Simulation summary

ωB97M-V//ωB97X-D3(BJ) gives the gas-phase dissociation InMe(NMe2)2⁺ → InMe(NMe2) + NMe2⁺ (rearranged) (remark: not checked against measurements) a dissociation energy at 0 K of 1.30 eV.

DFT-r2SCAN gives an O atom (bonded to 2 In and 1 Ga; 3.38 Å from the defect) at interstitial H (charge -1; as H on metal; nearest metals Ga at 1.6 Å, In at 2.4 Å, In at 3.1 Å, In at 3.3 Å and Ga at 3.6 Å) in amorphous indium-gallium oxide (3:1 In:Ga) (remark: such values missed their lab check; a learned potential made the glass; usually not the lowest form at this charge; includes a lasting rearrangement of the glass) a C_Q (e²qQ/h) of ¹⁷O of 5.92 MHz and an asymmetry parameter η of the electric field gradient tensor of 0.42.

HSE06 ΔSCF on r²SCAN+rVV10 geometries gives an O atom (in CHO2; bonded to C, and to 2 La of the surface; accepting an H bond from O) of the adsorbed product of the step OH* + HCOOH → O2CH* + H2O on hydroxylated hexagonal La<sub>2</sub>O<sub>3</sub>(0001) (10.0 OH/nm²) (0.83 nm⁻² coverage) (remark: its lab check passed, but had no case like this; one of several forms of this termination; the surface is metastable, as it has a lower form; the substrate's O line converged slowly; the product may have lower forms; a little less sure, as it converged slowly) an O 1s BE shift from the substrate signal of 3.85 eV.

DFT-r2SCAN predicts that sulfur on the carbon sublattice at the C core of a vacancy-type Frank partial in SiC in #186 (4H polytype, b = 1/4[0001], line direction ⟨11-20⟩, fault plane (0001), lowest-energy core found, one defect every 12.3 Å along the line) (remark: this method missed its lab check in Si) has a defect–dislocation interaction energy, attraction counted as positive, Fermi energy 0.57 eV above the valence band edge of 1.37 eV and a defect–dislocation interaction energy, attraction counted as positive, Fermi energy 1.74 eV above the valence band edge of 2.36 eV.

r²SCAN on HSE06 geometries gives a La<sub>Hf</sub>-In<sub>Hf</sub> pair in monoclinic HfO<sub>2</sub> (charge -1, spin 1/2, about C1 symmetry, nucleus: Hf with 7 O at 2.01 to 2.34 Å, 2.17 Å from the atom with the most spin) (remark: this charge is never the stable one; the isotropic part lacks core polarization) an isotropic hyperfine coupling constant of ¹⁷⁷Hf of -22.3 MHz and an axial part (A∥ − A<sub>iso</sub>)/2 of the ¹⁷⁷Hf hyperfine tensor of -0.80 MHz.

PBEsol ΔSCF on r²SCAN+rVV10 geometries predicts that a surface Ni atom (bonded to H and 9 Ni, and to N of the adsorbate; 0.2 Å above the adsorbate-free surface's top heavy atom) beside the adsorbed product of the step NH3 → NH2* + H* (NH3 dissociates at a bond to H) on adsorbate-free Ni (111) facet (1.20 nm⁻² coverage) (remark: its calibration, in a metal, may not carry over; the product may have lower forms; about the mean of a spin-split line) has a Ni 2p3/2 core-level binding energy (CLBE, Fermi-level reference, aligned to one measured peak) of 852.24 eV.

DFT-PBEsol gives perovskite CaTiO3 with 4 Sr for Ca and 4 Zr for Ti in 8 formula units (one quasi-random cell, stress-free, space group P1) (remark: not checked against measurements) a calculated energy gap of 2.72 eV.

BEEF-vdW on rev-vdW-DF2 geometries predicts that an ordered monolayer of the carboxylic acid C8H8O2 (R-COOH → RCOO* + ½ H2, R = benzyl) on W(110) (clean surface) (3.54 molecules/nm², 1 per cell) (remark: not checked against measurements) has an energy of reaction per attached molecule starting from the unfunctionalised substrate and the gas (negative if downhill) of -2.20 eV and a surface work function prior to functionalisation of 5.05 eV.

rev-vdW-DF2 on r²SCAN+rVV10 geometries predicts that one H2O molecule in amorphous ZnSnO3 (remark: not checked against measurements; a learned potential made the glass; for the intact gas, which may also react with the glass; in some cells the energy may include a settling of the glass, or a lower site may be missing) has a solution energy at the most stable site (relative to the free gas, negative if bound, median of 3 cells) of -0.38 eV.

optB88-vdW//rev-vdW-DF2 predicts that the surface reaction MoO<sub>2</sub>Br<sub>2</sub>(ads) + B(ads) → MoO<sub>2</sub>Br(ads) + BBr(ads) on Mo(321) bearing 16.2 preadsorbed B per nm² (periodic surface cell of 1.11 square nanometres) (remark: the same calculation in rev-vdW-DF2 missed its lab check on clean surfaces' barriers; the search may have missed a lower arrangement of the layer) has a transition-state destabilisation relative to the clean surface, both energies referenced to the gas (positive = less stable) of 2.69 eV.

transition-state theory on r²SCAN+rVV10 with RPBE's prefactor gives a single Co adatom at a close-packed step of fcc Co(100) (remark: this method missed its lab check on barriers) an intralayer hop rate per path on the terrace, 25 °C of 67 s⁻¹, an intralayer hop rate per path on the terrace, 100 °C of 9500 s⁻¹, an intralayer hop rate per path on the terrace, 250 °C of 2.7e+06 s⁻¹ and an intralayer hop rate per path on the terrace, 400 °C of 6.2e+07 s⁻¹.

HSE06 on r²SCAN geometries predicts that an O atom (bonded to 1 In, 1 Ga and 1 Zn; 3.35 Å from the defect) at interstitial H (charge +1; as a hydroxyl; nearest metals Ga at 2.4 Å, Ga at 2.6 Å, Ga at 2.8 Å, In at 3.1 Å and Zn at 3.1 Å) in a-In–Ga–Zn–O with cation ratio In:Ga:Zn = 2:1:1 (remark: such values missed their lab check; a learned potential made the glass) has a C_Q (e²qQ/h) of ¹⁷O of 4.46 MHz.

RPBE predicts that Mg transport along the Σ7 symmetric tilt grain boundary of fcc Al (boundary plane (321), tilt axis [-111]) (remark: the same calculation in r2SCAN missed its lab check) has an energy of substitutional Mg relative to the lowest-energy Mg configuration there of 0.00 eV, an energy of the Mg–vacancy complex on Al sites above the most stable Mg configuration there of 0.22 eV and an energy penalty for Mg as an interstitial or interstitialcy relative to its most stable state there of 0.30 eV.

r²SCAN+rVV10 gives perovskite SrTiO3 with 4 Ba for Sr in 8 formula units (one quasi-random cell, (111) film at 0% biaxial strain, space group Cc) (remark: not checked against measurements; for one orientation of the dopants) an E(strained) − E(stress-free) of 0.0 meV per formula unit and an average biaxial stress (+ tensile, − compressive) of -0.1 GPa.

RPBE at r²SCAN's lattice gives a Zn<sub>Al</sub>-C<sub>Al</sub> pair in corundum (Al<sub>2</sub>O<sub>3</sub>) (charge +1, C1 symmetry, local vibrational mode: the 3rd highest of 3, mostly of atoms other than the defect's C) (remark: its lab check passed, but had no case like this) a harmonic wavenumber ν̃ of 1031 1/cm.

LC-ωPBE-D3(BJ)/SMD//B3LYP-D4 gives Ge-H scission in the germanium cluster model GeH<sub>2</sub>(GeH<sub>3</sub>)-H by H2O, assisted by NH<sub>3</sub>, in water (reactants plus 3 explicit H2O, etchant conc. 1 M, direct non-adduct route) (remark: this method missed its lab check; ωB97M-V's barriers for Ge and SiGe are far above those from measured etch rates) an activation free energy at 25 °C (largest rise from the reactants or any earlier minimum) of 147.4 kJ mol⁻¹ and a log10 of the pseudo-first-order Eyring rate constant per bond in s⁻¹ at 25 °C and 1 mol/L etchant of -13.0.